When orthorhombic ZrAu3 in Pmmn (geometry optimized at the r²SCAN level, axis convention a < c < b) is calculated with HSE06 + Boltzmann transport with a constant mean free path (remark: the same calculation in r2SCAN missed its lab check; the mean Hall coefficient's sign depends on the scattering that is assumed; so anisotropic that a polycrystal's value can lie far from the mean), the low-field ordinary Hall constant at 295 K for a field applied along the a direction (positive if hole-like) is -0.351 ×10⁻¹⁰ m³/C, the initial slope dρ_H/dB of the ordinary Hall resistivity for B ∥ b at 295 K (negative if electron-like) is 0.646 ×10⁻¹⁰ m³/C, the ordinary Hall resistivity per unit field ρ_H/B at 295 K for weak B along c (negative for electron-like conduction) is 0.668 ×10⁻¹⁰ m³/C and the ordinary ⟨R_H⟩ (295 K, B → 0, orientation average) is 0.321 ×10⁻¹⁰ m³/C.
When cubic Laves phase HfNi2 (structure optimized with r2SCAN) is calculated with r2SCAN + Boltzmann transport with a constant mean free path (remark: this method missed its lab check; the mean Hall coefficient's sign depends on the scattering that is assumed), the low-field ordinary Hall constant at 295 K (positive if hole-like) is 2.52 ×10⁻¹⁰ m³/C.
When SnP in I4mm (r2SCAN structure) is calculated with r2SCAN + Boltzmann transport with a constant mean free path (remark: this method missed its lab check; so anisotropic that a polycrystal's value can lie far from the mean), the low-field ordinary Hall constant at 295 K for a field applied along the a direction (positive if hole-like) is -2.99 ×10⁻¹⁰ m³/C, the ordinary Hall resistivity per unit field ρ_H/B at 295 K for weak B along c (negative for electron-like conduction) is -2.79 ×10⁻¹⁰ m³/C and the ordinary ⟨R_H⟩ (295 K, B → 0, orientation average) is -2.92 ×10⁻¹⁰ m³/C.
We ran PBEsol + Boltzmann transport with a constant mean free path on CsCl-type ScAu (structure optimized with r2SCAN) (remark: the same calculation in r2SCAN missed its lab check; the lattice has imaginary phonons at 295 K in one or more functionals) and found that its low-field ordinary Hall constant at 295 K (positive if hole-like) is 0.047 ×10⁻¹⁰ m³/C.
When orthorhombic RuB2 (geometry optimized at the r²SCAN level, axis convention a < c < b) is calculated with PBEsol + Boltzmann transport with a constant mean free path (remark: the same calculation in r2SCAN missed its lab check; a component's sign depends on the scattering that is assumed), the low-field ordinary Hall constant at 295 K for a field applied along the a direction (positive if hole-like) is -2.50 ×10⁻¹⁰ m³/C, the initial slope dρ_H/dB of the ordinary Hall resistivity for B ∥ b at 295 K (negative if electron-like) is -1.69 ×10⁻¹⁰ m³/C, the ordinary Hall resistivity per unit field ρ_H/B at 295 K for weak B along c (negative for electron-like conduction) is 3.78 ×10⁻¹⁰ m³/C and the ordinary ⟨R_H⟩ (295 K, B → 0, orientation average) is -0.138 ×10⁻¹⁰ m³/C.
When tetragonal LiPd2Tl in I4/mmm (structure optimized with r2SCAN) is calculated with HSE06 + Boltzmann transport with a constant relaxation time (remark: the same calculation in r2SCAN missed its lab check on Hall coefficients for a constant mean free path; the mean Hall coefficient's sign depends on the scattering that is assumed; so anisotropic that a polycrystal's value can lie far from the mean), the low-field ordinary Hall constant at 295 K for a field applied along the a direction (positive if hole-like) is -0.886 ×10⁻¹⁰ m³/C, the ordinary Hall resistivity per unit field ρ_H/B at 295 K for weak B along c (negative for electron-like conduction) is 0.813 ×10⁻¹⁰ m³/C and the ordinary ⟨R_H⟩ (295 K, B → 0, orientation average) is -0.320 ×10⁻¹⁰ m³/C.
When perovskite LaPdO3 (r2SCAN-optimized geometry with lattice parameters c < a < b) is calculated with r2SCAN+SOC + Boltzmann transport with a constant mean free path (remark: the same calculation in r2SCAN missed its lab check; the mean Hall coefficient's sign depends on the scattering that is assumed; so anisotropic that a polycrystal's value can lie far from the mean), the low-field ordinary Hall constant at 295 K for a field applied along the a direction (positive if hole-like) is -2.09 ×10⁻¹⁰ m³/C, the initial slope dρ_H/dB of the ordinary Hall resistivity for B ∥ b at 295 K (negative if electron-like) is 2.02 ×10⁻¹⁰ m³/C, the ordinary Hall resistivity per unit field ρ_H/B at 295 K for weak B along c (negative for electron-like conduction) is -1.71 ×10⁻¹⁰ m³/C and the ordinary ⟨R_H⟩ (295 K, B → 0, orientation average) is -0.593 ×10⁻¹⁰ m³/C.
When cubic PdAsSe in P213 (structure optimized with r2SCAN) is calculated with LAK + Boltzmann transport with a constant relaxation time (remark: the same calculation in r2SCAN missed its lab check on Hall coefficients for a constant mean free path; the mean Hall coefficient's sign depends on the scattering that is assumed), the low-field ordinary Hall constant at 295 K (positive if hole-like) is -3.77 ×10⁻¹⁰ m³/C.
We ran LAK + Boltzmann transport with a constant mean free path on tetragonal BaPt2Cd4 in P42/mnm (structure optimized with r2SCAN) (remark: the same calculation in r2SCAN missed its lab check) and found that its low-field ordinary Hall constant at 295 K for a field applied along the a direction (positive if hole-like) is 0.955 ×10⁻¹⁰ m³/C, its ordinary Hall resistivity per unit field ρ_H/B at 295 K for weak B along c (negative for electron-like conduction) is 0.244 ×10⁻¹⁰ m³/C and its ordinary ⟨R_H⟩ (295 K, B → 0, orientation average) is 0.718 ×10⁻¹⁰ m³/C.
When hexagonal BaSi2 in P6/mmm (structure optimized with r2SCAN) is calculated with r2SCAN+SOC + Boltzmann transport with a constant relaxation time (remark: the same calculation in r2SCAN missed its lab check on Hall coefficients for a constant mean free path; the lattice has imaginary phonons at 295 K in one or more functionals; so anisotropic that a polycrystal's value can lie far from the mean), the low-field ordinary Hall constant at 295 K for a field applied along the a direction (positive if hole-like) is -1.00 ×10⁻¹⁰ m³/C, the ordinary Hall resistivity per unit field ρ_H/B at 295 K for weak B along c (negative for electron-like conduction) is -0.879 ×10⁻¹⁰ m³/C and the ordinary ⟨R_H⟩ (295 K, B → 0, orientation average) is -0.960 ×10⁻¹⁰ m³/C.
When NiAs-type RhBi in P63/mmc (r2SCAN structure) is calculated with LAK + Boltzmann transport with a constant mean free path (remark: the same calculation in r2SCAN missed its lab check; the lattice has imaginary phonons at 295 K in one or more functionals; the mean Hall coefficient's sign depends on the scattering that is assumed), the low-field ordinary Hall constant at 295 K for a field applied along the a direction (positive if hole-like) is -0.161 ×10⁻¹⁰ m³/C, the ordinary Hall resistivity per unit field ρ_H/B at 295 K for weak B along c (negative for electron-like conduction) is 0.319 ×10⁻¹⁰ m³/C and the ordinary ⟨R_H⟩ (295 K, B → 0, orientation average) is -0.001 ×10⁻¹⁰ m³/C.
When orthorhombic Sr3Sn5 in Cmcm (relaxed using the r2SCAN functional, b the shortest axis and c the longest) is calculated with r2SCAN + Boltzmann transport with a constant mean free path (remark: this method missed its lab check; the bands' parts of the mean Hall coefficient nearly cancel, so unequal scattering could change even its sign), the low-field ordinary Hall constant at 295 K for a field applied along the a direction (positive if hole-like) is 2.42 ×10⁻¹⁰ m³/C, the initial slope dρ_H/dB of the ordinary Hall resistivity for B ∥ b at 295 K (negative if electron-like) is 0.865 ×10⁻¹⁰ m³/C, the ordinary Hall resistivity per unit field ρ_H/B at 295 K for weak B along c (negative for electron-like conduction) is 0.049 ×10⁻¹⁰ m³/C and the ordinary ⟨R_H⟩ (295 K, B → 0, orientation average) is 1.11 ×10⁻¹⁰ m³/C.